ZnSiN2 (space group R3m) / MACE-MPA-0+D3(BJ) (machine-learned potential) / C44: 68.68 GPa
ordered Hf0.125Zr0.875N (space group No. 139) / PET-OMat-S (machine-learned potential) / C44: 101.2 GPa
MnFeNi4Pt2 (space group P-4m2) / PET-OMat-S (machine-learned potential) / C44: 118.2 GPa
Ta2Nb2WSi5 (space group R-3m) / PET-OMat-S (machine-learned potential) / C44: 95.99 GPa / polycrystalline Poisson's ratio ν (Hill average): 0.356 / longitudinal sound speed in the polycrystalline material: 5.036 km s⁻¹ / transverse acoustic velocity vT in polycrystalline form: 2.380 km s⁻¹ / θD^el: 310.6 K
MoWCo4 (space group P-6m2) / EAM (force field) / C44: 52.23 GPa / polycrystalline Poisson's ratio ν (Hill average): 0.345 / longitudinal sound speed in the polycrystalline material: 5.066 km s⁻¹ / transverse acoustic velocity vT in polycrystalline form: 2.463 km s⁻¹ / θD^el: 351.4 K
InGaAlP3 (space group No. 156), lattice parameters set to InGaAlAs3 values / PET-MAD-S 1.6 (machine-learned potential) / C44: 34.39 GPa / polycrystalline Poisson's ratio ν (Hill average): 0.184 / longitudinal sound speed in the polycrystalline material: 5.368 km s⁻¹ / transverse acoustic velocity vT in polycrystalline form: 3.341 km s⁻¹ / θD^el: 376.6 K
Mn (space group No. 225) / DFT-PBEsol / C44: 193.7 GPa / polycrystalline Poisson's ratio ν (Hill average): 0.303 / longitudinal sound speed in the polycrystalline material: 7.532 km s⁻¹ / transverse acoustic velocity vT in polycrystalline form: 4.007 km s⁻¹ / θD^el: 611.7 K [experimental value: Mn (A12, I-43m): transverse speed of sound 3280 m/s; Mn (I-43m): Poisson's ratio 0.24 (polycrystal, derived from measured elastic moduli); Mn (cubic (complex), I-43m): Debye temperature 410 K (calorimetric); Mn (α, I-43m): longitudinal speed of sound 5560 m/s (293 K)]
Fe3PtCo2 (space group P4/mmm) / PET-OMat-S (machine-learned potential) / C44: 106.2 GPa / polycrystalline Poisson's ratio ν (Hill average): 0.325 / longitudinal sound speed in the polycrystalline material: 5.170 km s⁻¹ / transverse acoustic velocity vT in polycrystalline form: 2.635 km s⁻¹ / θD^el: 380.6 K